DFT results

| crystal | case | theory | remark | thermochemical threshold energy at 0 K [eV] |
|---|---|---|---|---|
| electron-attachment-induced cleavage of vapor-phase TiOBr₂ into neutral TiOBr and the atomic bromine anion | - | PBE0-D3(BJ)//ωB97X-D3(BJ) | not checked against measurements | 0.55 |
| the gas-phase dissociative ionization e⁻ + HfCl4(PMe3) → HfCl4⁺ + PMe3 + 2 e⁻ | - | ωB97M-V//ωB97X-D3(BJ) | not checked against measurements | 12.46 |
| the gas-phase dissociative electron attachment e⁻ + PtBr2 → PtBr⁻ + Br | - | PBE0-D3(BJ)//ωB97X-D3(BJ) | not checked against measurements | 1.03 |
| the gas-phase dissociative ionization e⁻ + GaH2Ph → GaHPh + H⁺ + 2 e⁻ | - | ωB97M-V//ωB97X-D3(BJ) | not checked against measurements | 16.91 |
| the gas-phase ion-pair formation e⁻ + Pt(PF3) → Pt⁺ + PF3⁻ + e⁻ | - | ωB97M-V//ωB97X-D3(BJ) | not checked against measurements; unsure, as CCSD(T) disagrees; includes a large, rough spin-orbit shift | 11.65 |
| gas-phase dissociative ionization e⁻ + NMe2 → NMe⁺ (rearranged) + CH3 + 2 e⁻ | parent molecule: dimethylaminyl radical | r2SCAN-D4//ωB97X-D3(BJ) | not checked against measurements | 10.51 |
| appearance of O⁺ from gaseous TiOBr under electron impact (co-products: TiBr + 2 e⁻) | - | B2GP-PLYP-D3(BJ)//ωB97X-D3(BJ) | not checked against measurements | 20.85 |
| reaction VO₂Br(g) + e⁻ → VOBr⁺(g) + O(g) + 2e⁻ | - | r2SCAN-D4//ωB97X-D3(BJ) | not checked against measurements | 14.30 |
| gas-phase dissociative electron attachment e⁻ + SnMe2F → SnMeF⁻ + CH3 | - | B2GP-PLYP-D3(BJ)//ωB97X-D3(BJ) | not checked against measurements | 0.35 |
| the gas-phase dissociative electron attachment e⁻ + nOctSH → CH3CH2CH2CH2CH2CH2CH2 + CH2SH⁻ | parent molecule: 1-octanethiol | r2SCAN-D4//ωB97X-D3(BJ) | not checked against measurements | 2.72 |
| the gas-phase dissociative ionization e⁻ + Si2HCl5 → SiHCl2SiCl2 + Cl⁺ + 2 e⁻ | parent molecule: pentachlorodisilane | r2SCAN-D4//ωB97X-D3(BJ) | not checked against measurements | 17.50 |
| gas-phase dissociative ionization e⁻ + TiCp(NH2) → TiCp + NH2⁺ + 2 e⁻ | - | PBE0-D3(BJ)//ωB97X-D3(BJ) | not checked against measurements; a ground state's spin is unsure | 15.24 |
| gas-phase dissociative electron attachment e⁻ + Hf(SiMe3)(OMe)3 → Hf(SiMe3)(OMe)2 + OCH3⁻ | - | B2GP-PLYP-D3(BJ)//ωB97X-D3(BJ) | not checked against measurements | 4.10 |
| the gas-phase dissociative electron attachment e⁻ + GeCl2(OtBu) → GeCl2⁻ + OtBu | - | ωB97M-V//ωB97X-D3(BJ) | not checked against measurements | 0.28 |
| the gas-phase dissociative electron attachment e⁻ + Et2O → CH3CH2OCH2CH2⁻ (as loosely held pieces) + H | parent molecule: diethyl ether | B2GP-PLYP-D3(BJ)//ωB97X-D3(BJ) | not checked against measurements | 3.11 |
| the gas-phase ion-pair formation e⁻ + Ag(allyl) → Ag⁺ + allyl⁻ + e⁻ | - | ωB97M-V//ωB97X-D3(BJ) | not checked against measurements; unsure, as CCSD(T) disagrees | 8.03 |